Calculated properties

We ran BEEF-vdW on SiBi4Te7 in P-3m1, #164 (at a pressure of 8 GPa) and found that its volume is 29.5 Å³/atom.